First-principles data

According to a hydrogen-like model (on r2SCAN's band mass), a copper-site vacancy (V_Cu) in Cu2MgSiS4 (Pmn21) (remark: a hydrogen-like estimate) has a defect's acceptor level by HSE06, above the valence-band top of 0.21 eV and a defect's deepest level by HSE06, from the nearer band edge of 0.21 eV.